With PBEsol, we obtain for Gd,Ge-codoped polar orthorhombic (Pca2_1) Hf₀.₅Zr₀.₅O₂ with Gd on 6.25% and Ge on 3.12% of the cation sites and compensating vacancies on 1.56% of the O sites (mechanically free, single Zr₁₅Hf₁₄Gd₂GeO₆₃ SQS, monodomain, long axis as 1, polarization as 3, sign of P taken from the fluorite reference) (remark: not checked against measurements) a piezoelectric stress coefficient e31 of -1.25 C/m2, a piezoelectric stress coefficient e32 of -1.36 C/m2, a piezoelectric stress coefficient e15 of -0.07 C/m2 and a piezoelectric stress coefficient e24 of 0.70 C/m2.